Computed values

Task: estimate the r2SCAN+rVV10 result for GaN(10-10) terminated by one OH per top Ga and one H per top N, loaded with 1.0 HCl/nm² (periodic surface cell, 0.99 nm² in area) (remark: a rebuilt layer, which a real surface needn't reach; from a provisional projection).
Answer: mean ICOHP of the intact Ga–N back bonds before modification, for surface Ga bonded to 1 Cl of the added atoms -5.53 eV and mean ICOHP of the intact Ga–N back bonds after modification, for surface Ga bonded to 1 added Cl -5.82 eV

Task: estimate the r2SCAN+rVV10 result for initially bare ZrN(100), after replacing 2.4 N per nm² by 3 F each (0.84 nm² cell) (remark: from a provisional projection).
Answer: mean ICOHP of the intact Zr–N back bonds before modification, for surface Zr bonded to 1 F of the added atoms -3.70 eV and mean ICOHP of the intact Zr–N back bonds after modification, for surface Zr bonded to 1 added F -3.50 eV